crystal; symmetry; system; functional; remark; result; measured
tetragonal K2TaBiS6; P4/mmm, no. 123; at the lattice parameters of K2TaNbS6; DFT-PBE; doubtful; D(E) averaged from about 0.2 eV below to about 0.2 eV above E_F 0.441 states/eV per atom; -
La2AlGaS6; P4/mmm; -; LAK; doubtful; D(E) averaged from about 0.2 eV below to about 0.2 eV above E_F 0.055 states/eV per atom; -
hexagonal LiPd; P-6m2, no. 187; -; DFT-PBE; -; "D(E) averaged from about 0.2 eV below to about 0.2 eV above E_F 0.321 states/eV per atom; Fermi velocity averaged over the Fermi surface 7.502 10⁵ m/s"; -
orthorhombic Au4GeSiSb4; Amm2, no. 38; -; DFT-PBEsol; doubtful; D(E) averaged from about 0.2 eV below to about 0.2 eV above E_F 0.367 states/eV per atom; -
orthorhombic ZrHf2Nb2N5; Imm2, no. 44; -; DFT-PBEsol; -; D(E) averaged from about 0.2 eV below to about 0.2 eV above E_F 0.388 states/eV per atom; -
cubic NbO2; Fm-3m, no. 225; -; DFT (LDA); -; "D(E) averaged from about 0.2 eV below to about 0.2 eV above E_F 1.101 states/eV per atom; Fermi velocity averaged over the Fermi surface 2.033 10⁵ m/s; energy difference ΔE vs. the rutile-type polymorph 158.3 meV/atom"; -
monoclinic AuAgSn3; C2, no. 5; -; WC; -; D(E) averaged from about 0.2 eV below to about 0.2 eV above E_F 0.378 states/eV per atom; -
tetragonal RuO2; P42/mnm, no. 136; -1% [001] uniaxial strain; DFT-PBE; -; D(E) averaged from about 0.2 eV below to about 0.2 eV above E_F 0.567 states/eV per atom; -
hexagonal TaReS4; P-6m2, no. 187; -; DFT-PBEsol; -; "D(E) averaged from about 0.2 eV below to about 0.2 eV above E_F 0.697 states/eV per atom; largest local magnetic moment (spin contribution) 0.000 μ_B"; -
CsCl-type MnPd; -; -; DFT (LDA); not the ground state; "D(E) averaged from about 0.2 eV below to about 0.2 eV above E_F 0.661 states/eV per atom; spin polarisation of the electronic states near the Fermi level -59.49 %; largest local magnetic moment (spin contribution) 3.692 μ_B"; MnPd (P4/mmm): ordered moment = 4.4 μB (for Mn, neutron diffraction)
rhombohedral Hf3TiN4; R-3m, no. 166; -; DFT (LDA); -; D(E) averaged from about 0.2 eV below to about 0.2 eV above E_F 0.296 states/eV per atom; -
TaSe2; -; two-dimensional crystal, in-plane strain: -2%, biaxial; DFT-r2SCAN; -; "D(E) averaged from about 0.2 eV below to about 0.2 eV above E_F 0.761 states/eV per atom; strain energy E_s 13.14 meV/atom; avg. in-plane σ_2D (tension > 0) -3.098 N/m"; -
trigonal Hf2S3Se; P3m1, no. 156; at the lattice parameters of Mo2S3Se; DFT (LDA); -; D(E) averaged from about 0.2 eV below to about 0.2 eV above E_F 0.430 states/eV per atom; -
monoclinic Pd4SiGe3; Pm, no. 6; pressure: 5 GPa; DFT (LDA); -; D(E) averaged from about 0.2 eV below to about 0.2 eV above E_F 0.234 states/eV per atom; -
LiPdGa2; Fm-3m; on the lattice of LiPdAl2; DFT-PBEsol; -; "D(E) averaged from about 0.2 eV below to about 0.2 eV above E_F 0.212 states/eV per atom; Fermi velocity averaged over the Fermi surface 10.99 10⁵ m/s; direction-averaged ω_p 7.154 eV; directionally averaged resistivity–mean free path product 11.24 10⁻¹⁶ Ω m²"; -
orthorhombic ScTi3C4; Cmmm, no. 65; biaxially strained by +3% in the (010) plane; DFT (LDA); -; D(E) averaged from about 0.2 eV below to about 0.2 eV above E_F 0.276 states/eV per atom; -
monoclinic Ru2MoNi; P2/m, no. 10; -; DFT-PBEsol; -; "D(E) averaged from about 0.2 eV below to about 0.2 eV above E_F 1.143 states/eV per atom; Fermi velocity averaged over the Fermi surface 2.878 10⁵ m/s"; -
trigonal ZrHfCl6; P-31m, no. 162; -; DFT (LDA); doubtful; D(E) averaged from about 0.2 eV below to about 0.2 eV above E_F 0.349 states/eV per atom; -
ZrSSe; P-6m2; -; r2SCAN+rVV10; doubtful; D(E) averaged from about 0.2 eV below to about 0.2 eV above E_F 0.134 states/eV per atom; -
rhombohedral Si7C3; R3m, no. 160; biaxially strained by +0.75% in the (0001) plane; DFT-PBE; -; "D(E) averaged from about 0.2 eV below to about 0.2 eV above E_F 0.197 states/eV per atom; mean in-plane stress σ_∥ (positive = tensile) 1.428 GPa"; -
tetragonal Cd2SSe; P4/mmm, no. 123; P4/mmm before relaxation; PBEsol+SOC; doubtful; D(E) averaged from about 0.2 eV below to about 0.2 eV above E_F 0.124 states/eV per atom; -
hexagonal MoPt; P-6m2, no. 187; biaxially strained by -1% in the (0001) plane; DFT-r2SCAN; -; "D(E) averaged from about 0.2 eV below to about 0.2 eV above E_F 0.702 states/eV per atom; Fermi velocity averaged over the Fermi surface 6.058 10⁵ m/s"; -
orthorhombic Ru2Cl3Br3; Amm2, no. 38; biaxially strained by +2.4% in the (001) plane; BLYP; -; D(E) averaged from about 0.2 eV below to about 0.2 eV above E_F 0.816 states/eV per atom; -
trigonal GeReS2Se2; P3m1, no. 156; -; DFT (LDA); -; "D(E) averaged from about 0.2 eV below to about 0.2 eV above E_F 0.695 states/eV per atom; spin polarisation of the electronic states near the Fermi level 48.29 %; largest local magnetic moment (spin contribution) 0.569 μ_B"; -